First-principles data

According to r²SCAN, of the electrons alone, at long wavelengths, SrBON in P21/c has a birefringence of 0.131 and a refractive index of 1.884. According to derived from displacements and Berry phases for the dielectric response (r²SCAN+U), As2Cu5O10 in P-1 has a lowest polar vibration of 101 cm⁻¹.